Computed values

1. CuNiCr2O6 (No. 146): HSE06 Eg^HSE06 1.48 eV
2. monoclinic Na2CO3: a calculation of effective masses (r²SCAN on HSE06's structure, without spin-orbit coupling) average hole effective mass 3.53 mₑ, conduction-band density of states effective mass 0.62 mₑ, lightest principal electron mass 0.59 mₑ, maximum directional electron effective mass 0.65 mₑ, energy of the next band above the CBM at the same k-point, relative to the CBM 1.64 eV, valence-band DOS effective mass 5.18 mₑ
3. Zr6PbBi (No. 200): PBEsol Allen–Dynes logarithmic average frequency 10.4 meV, intrinsic London penetration depth 78 nm, intrinsic coherence length ξ0 14 nm, relative width of the superconducting gap distribution on the Fermi surface 37 %, λep⟨(ħω)²⟩ 217 meV²
4. RbSbS2 (No. 15): r²SCAN+rVV10 total magnetic moment per atom 0.00 μ_B/atom
5. RbHgGeF6 (C2/m): HSE06 computed direct gap Eg^dir 4.45 eV, mass density 4.21 g/cc
6. Na3LuF6 (No. 14): r2SCAN ε∞ 2.05, lowest optical phonon frequency ω_opt(Γ) 39 cm-1, max. Gamma-point phonon frequency (incl. LO/TO splitting) 478 cm-1
7. Yb2Pd3Ge5 (Ibam): r2SCAN formation energy -0.66 eV atom⁻¹
8. Ba2MgGe2 (P4/mbm): r²SCAN, for the best-conducting or the mean polarisation (remark: above a zero of ε1 at 0.63 eV that is too damped to count) lowest plasmon energy for the most conductive or the average polarisation 9.49 eV
9. monoclinic MoO2 (No. 14): r2SCAN formation energy -2.11 eV atom⁻¹ [lab value: formation enthalpy = -589.5 kJ/mol (298 K)]
10. TaO(PO4) (No. 44): r2SCAN maximum electromechanical coupling coefficient k_t² 39.9 %, maximum longitudinal piezoelectric strain coefficient 32.2 pC/N, maximum longitudinal piezoelectric stress coefficient 5.41 C/m2, largest thin-film transverse piezoelectric coefficient e31,f 4.56 C/m2, maximum longitudinal piezoelectric voltage coefficient 85.3 mV m/N, maximum piezoelectric energy-harvesting FOM (e31,f)²/(ε_0ε_r) 66.8 GPa
11. HgCdAsBr (No. 51): r²SCAN+D4 mass density 6.28 g/cc, formation energy with respect to competing phases 11 meV atom⁻¹
12. MgAuGa4 (I4/mcm): PBEsol mass density 7.60 g/cc, DOS at the Fermi level 0.32 per eV per atom
13. ZnGa2TiN4 (No. 82), temperature: 300: Boltzmann equation in PET-MAD, on a structure that the potential relaxed and DFT didn't coherence fraction κC/κL at 300 K (MLIP, BTE) 0.0 %, 4-phonon scattering normalised by total scattering for heat-transporting modes at 300 K (phonon Boltzmann equation, MLFF) 4 %, thermal-conductivity-weighted median phonon mean free path at 300 K from the BTE with a machine-learning interatomic potential 258.8 nm
14. beta-GaAlO3: an independent-particle absorption spectrum (r²SCAN, shifted to HSE06's gap) (remark: by direct transitions alone, 0.12 eV above the indirect gap) E(α = 1 μm⁻¹) 5.26 eV
15. Li2BeSiO4 (No. 121), temperature: 300, mass of: Be, mass: 40.0: Boltzmann equation in PET-MAD, on a structure that the potential relaxed and DFT didn't, with Be's mass set to 40 average lattice thermal conductivity at 300 K from the Boltzmann transport equation (machine-learned potential, mass of one element changed) 44.33 W/(m·K), largest eigenvalue of the κl tensor at 300 K (Peierls–Boltzmann equation, machine-learned force field, mass of one species rescaled) 56.68 W/(m·K), lattice thermal conductivity along the least conductive direction at 300 K (BTE, machine-learned potential, atomic mass of one element changed) 19.65 W/(m·K), ratio of κph along the most conductive direction to that along the least conductive at 300 K with one element assigned a different mass (Boltzmann transport, ML force field) 2.88, MLIP-BTE mean phonon thermal conductivity κph at 300 K with no isotopic disorder and the atomic mass of one element replaced 45.3 W/(m·K), average phonon linewidth-to-frequency ratio at 300 K from the Boltzmann transport equation using a machine-learned potential with the mass of one element altered 0.6 %
16. LuAlTeO6 (No. 149), temperature: 300: r2SCAN maximum directional lattice thermal conductivity at 300 K from the Boltzmann transport equation with r2SCAN 14.10 W/(m·K), r2SCAN-BTE orientationally averaged lattice thermal conductivity at 300 K in the isotopically pure limit 13.36 W/(m·K), Γ_4ph/Γ_total of heat-carrying phonons at 300 K (r2SCAN, BTE) 3 %, Λ at κ_cum/κL = 0.5 (r2SCAN phonon BTE, 300 K) 64.0 nm
17. RbHS (No. 129): r²SCAN+rVV10 mass density 2.89 g/cc, formation energy with respect to competing phases 26 meV atom⁻¹, cohesive energy (E_coh) 2.98 eV atom⁻¹
18. TcP (No. 62): r2SCAN total magnetic moment per atom 0.00 μ_B/atom
19. CsRbAu2 (Fm-3m), carriers: electrons: full matrix elements in PBEsol, on HSE06's bands full-matrix-element electron mobility 120 cm²/(V s)
20. TlCuPdSe5 (No. 11): r2SCAN mass density 6.45 g/cc, formation energy with respect to competing phases -3 meV atom⁻¹, cohesive energy (E_coh) 3.12 eV atom⁻¹
21. NaLi5Sb2 (P-4m2): r2SCAN total magnetic moment per atom 0.00 μ_B/atom
22. La2Bi3Te3I9 (No. 157): HSE06+D3 volume per atom 39.3 Å³/atom
23. NaCrTe2 (No. 164): r2SCAN volume per atom 26.4 Å³/atom
24. LaCCl (No. 12): r2SCAN mass density 4.26 g/cc, formation energy with respect to competing phases 21 meV atom⁻¹, cohesive energy (E_coh) 5.80 eV atom⁻¹, DOS at the Fermi level 0.36 per eV per atom